Within r²SCAN+U, Tl4PaU3O12 [Im-3m] is found to have a net magnetization of 0.00 μ_B/atom. Within r²SCAN, GdMg2Ni9 [R-3m] is found to have a net magnetization of 0.32 μ_B/atom. ordered Ba0.0625Sr0.9375 [P4/mmm] was studied in r²SCAN, where its net magnetization equals 0.18 μ_B/atom. Within r²SCAN, LiCeMg2Ge2 (lithium cerium magnesium germanide) [P-3m1] is found to have a net magnetization of 0.00 μ_B/atom. Within r²SCAN+rVV10, C14H28Co3N6O20P4 [P-1] is found to have a net magnetization of 0.00 μ_B/atom. CrRhTiO6 [P42nm] was studied in r²SCAN+U, where its net magnetization equals 0.11 μ_B/atom. Within r²SCAN+U, Np(PO4)Cl [C2/m] is found to have a net magnetization of 0.00 μ_B/atom. FeP2O7 [P2_1] was studied in r²SCAN+U, where its net magnetization equals 0.00 μ_B/atom.